a-Si3N4 slab terminated by NH2 (4.3 nm⁻²) and NH (4.3 nm⁻²), reaction [C6H4N3]* + HfCp(NMe2)3 → NMe2* + [C6H4N3]Hf(C5H5)(NMe2)2 (HfCp(NMe2)3 = (cyclopentadienyl)tris(dimethylamido)hafnium) at a full inhibitor layer of benzotriazole (bound by benzotriazole + NH2* → C6H4N3* + NH3; 3.4 per nm²), less one molecule per cell,, 1.16 nm² cell / HSE06-D3(BJ)//r²SCAN+rVV10 (remark: not checked against measurements; its edge-sharing tetrahedra may be unusually reactive; one patch of a glass that a learned potential made; the slab has a lower form) / transition-state energy (relative to the separated reactants) 1.43 eV / activation barrier (from the adsorbed state) 2.45 eV / reaction energy (from the separated reactants to the adsorbed products) -1.88 eV / reaction energy (from the separated reactants to the separated products) -0.71 eV
polar orthorhombic Hf0.5Zr0.5O2 (space group Pca2₁), (111) film at +3% biaxial strain, one quasi-random Hf16Zr16O64 cell, uniform polarization reversal through the tetragonal structure / r²SCAN+rVV10 (remark: not checked against measurements; the tetragonal structure is no minimum here, so the path may pass by others) / switching barrier 30.9 meV per formula unit / spontaneous polarization (half the charge switched along c) 43.5 μC/cm² / spontaneous polarization (normal to the film) 24.5 μC/cm²
breaking of the Al-O bond in a cluster model of Al2O3, Al(OH)2(H2O)-OAl(OH)2(H2O), by aqueous H2O2 along a pathway that preserves the latter's O-O bond, 3 further explicit waters, etchant at 1 mol/L, a path on which the metal first binds the new group / PBE0-D3(BJ)/SMD//B3LYP-D4 (remark: this method missed its lab check; includes the metal's uptake of water; the metal may hold too few waters; forms with a further bridge, which can be much lower, were left out) / Gibbs energy of the reactant complex relative to the separated reactants (25 °C) -13.8 kJ/mol / Gibbs energy of the first transition state relative to the separated reactants (Al-O forms, 25 °C) -2.0 kJ/mol / Gibbs energy of the first intermediate relative to the separated reactants (with the bond whole and a new group other than water on the metal, 25 °C) -5.4 kJ/mol / Gibbs energy of the second transition state relative to the separated reactants (H transfer, 25 °C) 13.8 kJ/mol / Gibbs energy of the second intermediate relative to the separated reactants (with the bond whole and a new group other than water on the metal, 25 °C) 5.0 kJ/mol / Gibbs energy of the third transition state relative to the separated reactants (Al-O breaks, 25 °C) 42.0 kJ/mol
reaction Mo(N(CH3)2)4(g) + 2 SiH(CH3)3(g) → Mo(s) + 2 Si(CH3)3(N(CH3)2)(g) + 2 HN(CH3)2(g) / RPBE//rev-vdW-DF2 (remark: this method missed its lab check, putting depositions too far uphill) / electronic reaction energy -2.24 eV / reaction free energy with each gas at 1 bar (200 °C) -2.81 eV / reaction free energy with each gas at 1 bar (300 °C) -2.97 eV / reaction free energy with each gas at 1 bar (400 °C) -3.12 eV
one Ti atom on free-standing monolayer 1H-WS2 with a vacancy of one W and three of its S neighbours (cut from the upper face), at the transition state for passing through / r²SCAN+rVV10 / deformation energy of the sheet 1.73 eV
gaseous Rh(acac)⁺, cation of: (acetylacetonato)rhodium / ωB97M-V//ωB97X-D3(BJ) / ground-state spin multiplicity 2
Rh(CH3)(PF3)2 on Rh(111) / rev-vdW-DF2 (remark: this method missed its lab check) / formation energy (against Rh(s), CH4(g), HF(g), PH3(g) and H2(g)) -4.36 eV
gas-phase dissociative electron attachment e⁻ + ZnH(SMe) → Zn(SMe)⁻ + H / r²SCAN-D4//ωB97X-D3(BJ) (remark: not checked against measurements) / thermochemical threshold energy at 0 K 1.69 eV
amorphous Ga2O3, O atom (of a hydroxyl; neighbours Ga at 1.90 Å (which has 5 O), Ga at 2.01 Å (6 O); H at 0.969 Å; 0.97 Å from the defect) at interstitial H (charge +1; as a hydroxyl; nearest metals Ga at 2.3 Å, Ga at 2.6 Å, Ga at 2.7 Å, Ga at 2.8 Å and Ga at 2.9 Å), 1 eV broadening, energy scale calibrated to ZnO's measured peak / r²SCAN with a full core hole (remark: not checked against measurements; a learned potential made the glass; includes a lasting rearrangement of the glass) / peak cross-section of the O K-edge absorption (1st of 2 peaks) 1.56 Mb / peak cross-section of the O K-edge absorption (2nd of 2 peaks) 0.77 Mb
gas-phase reaction MoO2Br2 + Si(OH)(CH3)(OSiH3)2 → MoO2(OSi(CH3)(OSiH3)2)Br + HBr, second reactant: a molecular model of a silanol beside a methyl; surface modeled: a low-k organosilicate / PW6B95-D3(BJ)//ωB97X-D3(BJ) (remark: not checked against measurements) / activation enthalpy at 298 K (from separated reactants, singlet path) 19.1 kJ/mol
amorphous Ga-Zn-O with Ga:Zn = 1:1, O atom (bonded to 2 Ga and 1 Zn; 3.08 Å from the defect) at interstitial H (charge -1; as H on metal; nearest metals Zn at 1.6 Å, Zn at 1.9 Å, Ga at 2.2 Å, Ga at 3.0 Å and Ga at 3.1 Å) / LAK on r²SCAN geometries (remark: such values missed their lab check; a learned potential made the glass; usually not the lowest form at this charge) / quadrupole coupling C_Q of ¹⁷O 4.64 MHz
HfO2 [Pca21], Sc on Hf's site, in the growth that favours it most, with chemical potentials relative to the elements of -8.01 eV for Sc and -9.15 eV for Hf / r²SCAN with HSE06 band edges + a polaron self-interaction correction (remark: not checked against measurements) / formation energy with Fermi level at valence band top (charge 0) 1.63 eV